r2SCAN+rVV10 gives rock salt ZnO with Mn on 8.33% of the cation sites (stress-free, one quasi-random Zn44Mn4O48 cell) a mean Bader charge of Zn of 1.33 e, a mean Bader charge of Mn of 1.48 e and a mean Bader charge of O of -1.35 e. r2SCAN+rVV10 predicts that Be-substituted ZnO in the layered hexagonal phase, kept flat, with Be at 25% cation-site occupancy (epitaxially strained to the (0001) plane of the wurtzite phase at +1% biaxial strain, single Zn$_{36}$Be$_{12}$O$_{48}$ SQS) has a mean Bader charge of Zn of 1.30 e, a mean Bader charge of Be of 1.76 e and a mean Bader charge of O of -1.42 e. r2SCAN+rVV10 gives planar-constrained hexagonal h-ZnO with 4.17% of the cations replaced by Li and 4.17% by B (σ = 0, single SQS configuration, Zn$_{44}$Li$_{2}$B$_{2}$O$_{48}$) a mean Bader charge of Zn of 1.31 e, a mean Bader charge of Li of 0.89 e, a mean Bader charge of B of 2.42 e and a mean Bader charge of O of -1.34 e.